Computed values

borophosphosilicate glass with three B and two P to 14 Si (modelled as Si28B6P4O75), reaction P-O + H2 → P-H + H-O of one molecule with one P-O bond, at one 1.56 Å bond picked as typical, with the attacked P bonded to 4 O, and the leaving O to 1 P and 1 Si at an angle of 143° to the bond by PBE0-D3(BJ) on r2SCAN+rVV10 geometries (remark: the same calculation in r2SCAN+rVV10 missed its lab check on reaction energies; the glass is a bond-switching model) => overall reaction energy from the free gas molecule and guest-free glass to the product (negative if downhill) 0.45 eV
amorphous 2:1:3 indium-gallium-zinc oxide, O atom (neighbours Zn at 1.96 Å (which has 3 O), Zn at 1.97 Å (4 O), In at 2.20 Å (4 O); 2.6 Å from the defect) at an O vacancy (charge +1; the missing O was bonded to 1 In and 2 Zn; nearest metals Zn at 1.6 Å, In at 2.0 Å, Zn at 2.5 Å, Zn at 3.3 Å and Zn at 3.4 Å) by HSE06 on r2SCAN geometries (remark: a learned potential made the glass; the structure isn't a minimum in HSE06; it may ionize in a larger cell; this form is never the stable one in HSE06) => local s spin magnetization inside the PAW sphere 0.014 electrons, p-electron spin moment of the atom within its PAW sphere 0.117 electrons